[LDA] SnP5, nanosheet: work function = 5.1 eV
[PBE+D3(BJ)] Ti2Se2STe [P3m1], at 2 GPa: electronic density of states at the Fermi level N(E_F) = 0.574 states/eV per atom
[PBE+D3(BJ)] InGa3Se3S [P3m1]: effective mass of electrons = 0.12 m₀
[MACE-MPA-0+D3(BJ) (machine-learned potential)] AlBN2 [P3m1, No. 156]: bulk modulus B = 232 GPa